{"compound": "baddeleyite-type HfO2", "system": "Ba_Hf-H_i pair, spin-polarized, total moment 1 μB at charge state 0 and 0 μB at charge state -1, not the lowest-energy structure but a metastable one at charge state -1", "method": "HSE06 + one-dimensional multiphonon theory", "remark": "one charge is never the lowest (negative U); the host also self-traps holes; from an extrapolated curve; near or past the s-wave limit, so it only shows fast capture; such values missed their lab check badly, and real capture can be far faster", "hole capture cross section by direct multiphonon emission at 300 K for the defect in charge state -1 [cm²]": 3e-14, "hole capture cross section by direct multiphonon emission at 150 K for the defect in charge state -1 [cm²]": 5.9e-14, "hole capture cross section by direct multiphonon emission at 450 K for the defect in charge state -1 [cm²]": 1.9e-14, "hole capture coefficient C_p at 300 K by direct multiphonon capture, initial charge state -1 [cm³/s]": 2e-07, "thermal activation energy of σ_p near 300 K, hole capture by the defect in charge state -1 [eV]": -0.03}
{"compound": "beta-Si3N4", "space_group": "P63/m", "system": "Al on Si's site next to Si on N's site, on the N site with 3 Si neighbours at a mean 1.74 Å, net spin 1 μB at charge -1 and 0 μB at charge -2", "method": "HSE06 + one-dimensional multiphonon theory", "remark": "one charge is never the lowest (negative U); the pair isn't bound at some charges; depends on where the coupling is taken; such values missed their lab check badly, and real capture can be far faster", "electron-capture cross section of the -1 charge state at 300 K, direct multiphonon process [cm²]": 2.2e-20, "electron-capture cross section of the -1 charge state at 150 K, direct multiphonon process [cm²]": 1.3e-21, "electron-capture cross section of the -1 charge state at 450 K, direct multiphonon process [cm²]": 1.4e-19, "C_n (300 K, direct multiphonon capture, defect charge q = -1 before capture) [cm³/s]": 3e-13, "apparent activation energy for thermally activated electron capture, from σ_n(T) near 300 K, capture at charge -1 [eV]": 0.11}
{"compound": "Ge", "system": "S_Ge-F_i pair, total magnetic moment 1 μB for q = 0 and 0 μB for q = -1", "method": "HISS + one-dimensional multiphonon theory with HSE06 coupling", "remark": "one charge is never the lowest (negative U); it has rearranged away from the named sites; one vibration describes it poorly; from an extrapolated curve; such values missed their lab check badly, and real capture can be far faster", "hole capture cross section by direct multiphonon emission at 300 K for the defect in charge state -1 [cm²]": 4.6e-16}
{"compound": "monoclinic O2Zr", "space_group": "P21/c", "system": "Ti_Zr center, total magnetic moment 1 μB for q = -1 and 2 μB for q = -2", "method": "HISS + one-dimensional multiphonon theory with HSE06 coupling", "remark": "such values missed their lab check badly, and real capture can be far faster", "electron-capture cross section of the -1 charge state at 300 K, direct multiphonon process [cm²]": 3.4e-17}
{"compound": "zinc-blende GaAs", "space_group": "F-43m", "system": "F on As's site, net spin 1 μB at charge +1 and 0 μB at charge 0", "method": "HISS + one-dimensional multiphonon theory with HSE06 coupling", "remark": "one charge is never the lowest (negative U); it has rearranged away from the named sites; one vibration describes it poorly; other routes probably dominate; such values missed their lab check badly, and real capture can be far faster", "electron-capture cross section of the +1 charge state at 300 K, direct multiphonon process [cm²]": 9e-16}
{"compound": "wurtzite ZnO", "space_group": "P63mc", "system": "P on O's site, net spin 1 μB at charge +2 and 0 μB at charge +1", "method": "HISS + one-dimensional multiphonon theory with HSE06 coupling", "remark": "one charge is never the lowest (negative U); from an extrapolated curve; depends on where the coupling is taken; such values missed their lab check badly, and real capture can be far faster", "hole capture cross section by direct multiphonon emission at 300 K for the defect in charge state +1 [cm²]": 2.8e-20}
{"compound": "hexagonal La2O3", "space_group": "P-3m1", "system": "Sb on La's site, net spin 1 μB at charge -1 and 0 μB at charge -2, in a metastable form at charge -2", "method": "DD-r2SCAN + one-dimensional multiphonon theory with HSE06 coupling", "remark": "one charge is never the lowest (negative U); such values missed their lab check badly, and real capture can be far faster", "electron-capture cross section of the -1 charge state at 300 K, direct multiphonon process [cm²]": 2.1e-17}
{"compound": "HfZrO4", "space_group": "Pc", "system": "Au on Hf's site, net spin 1 μB at charge -2 and 0 μB at charge -3", "method": "DD-r2SCAN + one-dimensional multiphonon theory with HSE06 coupling", "remark": "it has rearranged away from the named sites; one vibration describes it poorly; depends on where the coupling is taken; such values missed their lab check badly, and real capture can be far faster", "electron-capture cross section of the -2 charge state at 300 K, direct multiphonon process [cm²]": 2.7e-23}
{"compound": "AlN", "system": "Ca_Al-H_i pair, spin-polarized, total moment 0 μB at charge state 0 and 1 μB at charge state -1, not the lowest-energy structure but a metastable one at charge state -1", "method": "HSE06 + one-dimensional multiphonon theory", "remark": "one charge is never the lowest (negative U); one vibration describes it poorly; other routes probably dominate; such values missed their lab check badly, and real capture can be far faster", "hole capture cross section by direct multiphonon emission at 300 K for the defect in charge state -1 [cm²]": 6.8e-20, "hole capture cross section by direct multiphonon emission at 150 K for the defect in charge state -1 [cm²]": 7.3e-20, "hole capture cross section by direct multiphonon emission at 450 K for the defect in charge state -1 [cm²]": 1.3e-19, "hole capture coefficient C_p at 300 K by direct multiphonon capture, initial charge state -1 [cm³/s]": 6.3e-13, "thermal activation energy of σ_p near 300 K, hole capture by the defect in charge state -1 [eV]": 0.02}
{"compound": "monoclinic GaInO4Zn", "space_group": "P2/m", "system": "N_O-H_i pair, ordered-cation cell, O site, neighbours 2 Ga + 2 Zn, d_avg = 2.03 Å, M = 1 μB (q = +1), M = 0 μB (q = 0), metastable at q = +1", "method": "HSE06 + one-dimensional multiphonon theory", "remark": "one charge is never the lowest (negative U); the pair isn't bound at some charges; such values missed their lab check badly, and real capture can be far faster", "hole capture cross section by direct multiphonon emission at 300 K for the defect in charge state 0 [cm²]": 1.2e-15, "hole capture cross section by direct multiphonon emission at 150 K for the defect in charge state 0 [cm²]": 8.2e-16, "hole capture cross section by direct multiphonon emission at 450 K for the defect in charge state 0 [cm²]": 1.6e-15, "hole capture coefficient C_p at 300 K by direct multiphonon capture, initial charge state 0 [cm³/s]": 9.9e-09, "thermal activation energy of σ_p near 300 K, hole capture by the defect in charge state 0 [eV]": 0.02}
{"compound": "tetragonal SrTiO3", "space_group": "I4/mcm", "system": "Ru on Ti's site, net spin 3 μB at charge +1 and 2 μB at charge 0", "method": "DD-r2SCAN + one-dimensional multiphonon theory with HSE06 coupling", "remark": "the carrier changes its orbital on the way; depends on the cell's size; may include a distortion of the host itself; from an extrapolated curve; other routes probably dominate; such values missed their lab check badly, and real capture can be far faster", "electron-capture cross section of the +1 charge state at 300 K, direct multiphonon process [cm²]": 3e-16}
{"compound": "2H-MoS2", "space_group": "P63/mmc", "system": "C on S's site, net spin 0 μB at charge 0 and 1 μB at charge -1", "method": "HISS + one-dimensional multiphonon theory with HSE06 coupling", "remark": "other routes probably dominate; such values missed their lab check badly, and real capture can be far faster", "hole capture cross section by direct multiphonon emission at 300 K for the defect in charge state -1 [cm²]": 7.1e-17}
{"compound": "3C-CSi", "system": "Mg_Si center, total magnetic moment 1 μB for q = -1 and 0 μB for q = -2", "method": "HISS + one-dimensional multiphonon theory with HSE06 coupling", "remark": "from an extrapolated curve; other routes probably dominate; such values missed their lab check badly, and real capture can be far faster", "hole capture cross section by direct multiphonon emission at 300 K for the defect in charge state -2 [cm²]": 4.3e-17}
{"compound": "wurtzite GaN", "space_group": "P63mc", "system": "Li on Ga's site next to interstitial Be, net spin 1 μB at charge +1 and 0 μB at charge 0", "method": "HSE06 + one-dimensional multiphonon theory", "remark": "it has rearranged away from the named sites; the same atoms are lower as another defect; near or past the s-wave limit, so it only shows fast capture; such values missed their lab check badly, and real capture can be far faster", "hole capture cross section by direct multiphonon emission at 300 K for the defect in charge state 0 [cm²]": 1.1e-14, "hole capture cross section by direct multiphonon emission at 450 K for the defect in charge state 0 [cm²]": 1.1e-14, "hole capture coefficient C_p at 300 K by direct multiphonon capture, initial charge state 0 [cm³/s]": 1.1e-07, "thermal activation energy of σ_p near 300 K, hole capture by the defect in charge state 0 [eV]": 0.00}
{"compound": "cubic diamond (C)", "system": "Pd_C center, total magnetic moment 3 μB for q = -1 and 2 μB for q = -2", "method": "HSE06 + one-dimensional multiphonon theory", "remark": "such values missed their lab check badly, and real capture can be far faster", "electron-capture cross section of the -1 charge state at 300 K, direct multiphonon process [cm²]": 2.1e-19, "electron-capture cross section of the -1 charge state at 150 K, direct multiphonon process [cm²]": 2.8e-20, "electron-capture cross section of the -1 charge state at 450 K, direct multiphonon process [cm²]": 4.9e-19, "C_n (300 K, direct multiphonon capture, defect charge q = -1 before capture) [cm³/s]": 3.5e-12, "apparent activation energy for thermally activated electron capture, from σ_n(T) near 300 K, capture at charge -1 [eV]": 0.06}
{"compound": "C-type O3Y2", "system": "N_O center, total magnetic moment 1 μB for q = 0 and 0 μB for q = -1", "method": "DD-r2SCAN + one-dimensional multiphonon theory with HSE06 coupling", "remark": "the host also self-traps holes; from an extrapolated curve; other routes probably dominate; such values missed their lab check badly, and real capture can be far faster", "hole capture cross section by direct multiphonon emission at 300 K for the defect in charge state -1 [cm²]": 1.1e-24}
{"compound": "monoclinic Ga2O3", "system": "C_O-H_i pair, at the O site with 3 Ga neighbors (average distance 1.91 Å), spin moment 0 μB in the +3 charge state and 1 μB in the +2 charge state, with the +3 charge state in a metastable structure", "method": "HISS + one-dimensional multiphonon theory with HSE06 coupling", "remark": "it has rearranged away from the named sites; one charge is never the lowest (negative U); the host also self-traps holes; the repulsion is overstated; such values missed their lab check badly, and real capture can be far faster", "hole capture cross section by direct multiphonon emission at 300 K for the defect in charge state +2 [cm²]": 3.5e-24}
{"compound": "α-Al2O3", "system": "W_i center, total magnetic moment 2 μB for q = +2 and 1 μB for q = +1", "method": "r2SCAN + one-dimensional multiphonon theory with HSE06 coupling", "remark": "from an extrapolated curve; other routes probably dominate; depends on where the coupling is taken; such values missed their lab check badly, and real capture can be far faster", "electron-capture cross section of the +2 charge state at 300 K, direct multiphonon process [cm²]": 9.8e-18}
{"compound": "alpha-quartz O2Si", "space_group": "P3221", "system": "N_O-H_i pair, total magnetic moment 1 μB for q = +1 and 0 μB for q = 0", "method": "HSE06 + one-dimensional multiphonon theory", "remark": "such values missed their lab check badly, and real capture can be far faster", "hole capture cross section by direct multiphonon emission at 300 K for the defect in charge state 0 [cm²]": 5.7e-16, "hole capture cross section by direct multiphonon emission at 150 K for the defect in charge state 0 [cm²]": 8.5e-16, "hole capture cross section by direct multiphonon emission at 450 K for the defect in charge state 0 [cm²]": 4.3e-16, "hole capture coefficient C_p at 300 K by direct multiphonon capture, initial charge state 0 [cm³/s]": 3.2e-09, "thermal activation energy of σ_p near 300 K, hole capture by the defect in charge state 0 [eV]": -0.02}
{"compound": "Si", "system": "Ge_Si-Zn_Si pair, total magnetic moment 1 μB for q = -1 and 0 μB for q = -2", "method": "DD-r2SCAN + one-dimensional multiphonon theory with HSE06 coupling", "remark": "the carrier changes its orbital on the way; from an extrapolated curve; other routes probably dominate; such values missed their lab check badly, and real capture can be far faster", "hole capture cross section by direct multiphonon emission at 300 K for the defect in charge state -2 [cm²]": 3.4e-19}
{"compound": "zircon-type HfO4Si", "system": "N_O center, spin-polarized, total moment 1 μB at charge state +2 and 0 μB at charge state +1, not the lowest-energy structure but a metastable one at charge state +2", "method": "HISS + one-dimensional multiphonon theory with HSE06 coupling", "remark": "one charge is never the lowest (negative U); the same atoms are lower as another defect; the spin is unsure; such values missed their lab check badly, and real capture can be far faster", "hole capture cross section by direct multiphonon emission at 300 K for the defect in charge state +1 [cm²]": 3e-18}
{"compound": "bixbyite In2O3", "space_group": "Ia-3", "system": "V_In-V_O pair, In site with 6 O ligands, mean bond length 2.19 Å, net spin moment 1 μB when the charge is 0 and 0 μB when it is -1", "method": "HSE06 + one-dimensional multiphonon theory", "remark": "one charge is never the lowest (negative U); the host also self-traps holes; from an extrapolated curve; near or past the s-wave limit, so it only shows fast capture; such values missed their lab check badly, and real capture can be far faster", "hole capture cross section by direct multiphonon emission at 300 K for the defect in charge state -1 [cm²]": 3.8e-14, "hole capture cross section by direct multiphonon emission at 150 K for the defect in charge state -1 [cm²]": 4.8e-14, "hole capture cross section by direct multiphonon emission at 450 K for the defect in charge state -1 [cm²]": 3.7e-14, "hole capture coefficient C_p at 300 K by direct multiphonon capture, initial charge state -1 [cm³/s]": 2e-07, "thermal activation energy of σ_p near 300 K, hole capture by the defect in charge state -1 [eV]": 0.00}